DFT results

r2SCAN + T-matrix and Boltzmann transport predicts that interstitial W in diamond cubic Si (Fd-3m) (neutral) (remark: this method missed its lab check) has a defect concentration for a 10% reduction in lattice thermal conductivity at 300 K of 1.7e+18 per cm³ and a defect concentration for a 50% reduction in lattice thermal conductivity at 300 K of 2.7e+19 per cm³.
r2SCAN meta-GGA predicts that an O atom (neighbours Ga at 1.86 Å (which has 4 O), Ga at 1.91 Å (4 O), Ga at 2.04 Å (4 O); 2.67 Å from the defect) at an O vacancy holding one H (charge 0; as H on metal; the missing O was bonded to 2 In and 1 Ga; nearest metals In at 1.8 Å, Ga at 1.9 Å, In at 2.4 Å, Ga at 3.2 Å and Ga at 3.3 Å) in amorphous In-Ga oxide (In:Ga = 1:2) (remark: a learned potential made the glass; it may ionize in a larger cell; this form is never the stable one in HSE06) has an integrated s spin density within the atom's PAW sphere of 0.006 electrons and a p component of the local spin magnetization in the PAW sphere of 0.033 electrons.